We ran GGA-PBEsol on TiSnPb2O6 (R3m) and found that its calculated band gap Eg is 2.6 eV. We ran GGA-PBE on ordered ZnS0.5Se0.5 (P3m1) (+1.6% (0001) biaxial strain) and found that its calculated band gap Eg is 1.5 eV. We ran GGA-PBE on barium aluminum niobate (Fm-3m) and found that its calculated band gap Eg is 3.1 eV. Experimentally, Ru2Sc (P63/mmc) has a band gap of 0 eV (C14, a metal, no gap). We ran GGA-PBEsol on C14 Ru2Sc and found that its calculated band gap Eg is 0.0 eV. When Tl2SbBi (P4/mmm) (+2% strain along the [001] axis, no transverse cell relaxation) is calculated with DFT-LDA, the calculated band gap Eg is 0.0 eV. We ran GGA-PBEsol on TiBaO2S (P4/mmm) and found that its calculated band gap Eg is 0.6 eV. When Sr2Ta2Ir4Ga (C2/m) (on the lattice of Sr2Zr2Ir4Ga) is calculated with optB88-vdW, the calculated band gap Eg is 0.0 eV. When Zn3CdSe3Te (Pmm2) is calculated with PBE0@PBE, the calculated band gap Eg is 2.3 eV. When AsSI (Pnma) is calculated with r2SCAN+D3(BJ), the calculated band gap Eg is 1.6 eV. We ran GGA-PBE on HgMgH3F (Amm2) (pressurized to 8 GPa) and found that its calculated band gap Eg is 0.4 eV. When Cs2Tl2Br3Cl3 (Fmm2) (+0.8% uniaxial strain along [010]) is calculated with r2SCAN0, the calculated band gap Eg is 2.2 eV. When a nanosheet of BiSb3Te6 is calculated with HSE06@PBE, the calculated band gap Eg is 1.1 eV.